Calculated properties

Compound; System; Theory; Remark; Net Nb growth per cycle (100 °C) [atoms/nm²]; Net Si growth per cycle (100 °C) [atoms/nm²]; Net Nb growth per cycle (200 °C) [atoms/nm²]; Net Si growth per cycle (200 °C) [atoms/nm²]; Net Nb growth per cycle (300 °C) [atoms/nm²]; Net Si growth per cycle (300 °C) [atoms/nm²]
thermal ALD of NbSi2 on Si-terminated NbSi2(10-12) from NbCp(CO)4, then Si2Cl6, then H2; doses: 10 Pa for 2 s then 100 Pa for 10 s then 100 Pa for 10 s, with 5 s purges; a mean-field microkinetic model on rev-vdW-DF2 (worse than guessing on published processes); "this model missed its lab check; the model has no sink for the precursor's carbon, so any that stays limits growth; saturation is unsure, as dense layers rebuild the surface; no growth of NbSi2, with solid SiC favoured; that may be false, as this functional puts deposition too far uphill"; 0.00; 0.00; 0.00; 0.00; 0.00; 0.00